DFT results

Formula	Symmetry	Method	Remark	Formation energy per atom [eV/atom]
Mg2SiSeS3	P1	DFT (r2SCAN)	-	-1.19
GaAuSe2O8	C2/m	MACE-MPA-0 (machine-learned potential)	doubtful: it relaxed to a cell whose proportions differ from the given one's by over 8%	-0.88
KNaS (potassium sodium sulfide)	P4/nmm	mBEEF	-	-1.23
TiTaW2Si2 (titanium tantalum tungsten silicide)	Fmm2	r²SCAN+SOC	-	-0.44
ordered MnFe2Al0.5In2.5	I4/mmm	DFT-PBEsol	-	0.22
Ti2AgGa intermetallic	Fm-3m	DFT-PBEsol	-	-0.20
half-Heusler IrHfSb	-	DFT (LDA)	-	-0.93
CsNaS (cesium sodium sulfide)	R-3m	mBEEF	-	-1.15
WV3N4 (tungsten vanadium nitride)	Pmm2	optB88-vdW	doubtful: it includes the strain energy of another functional's geometry	-1.17
K2NaInBr4 (potassium sodium indium bromide)	P2/m	DFT-PBEsol	-	-1.50
CaLa2Cu intermetallic	R-3m	MS-PBEl	-	0.07
Ta2GeC	P63/mmc	OFR2	-	-0.55